Compound, Symmetry, Functional, Result
Hf₅C₄S, R3̄m, r2SCAN, density of states N(E) averaged over approximately EF ± 0.2 eV 0.403 states/eV per atom
Ba₄GeBr₁₀, I4/m, AM05, average electron effective mass 1.53 m₀
PbMgSe₂, P4/mmm, WC, bulk elastic modulus 58 GPa
CI4, I-42m, rev-vdW-DF2, theoretical bandgap energy 0.78 eV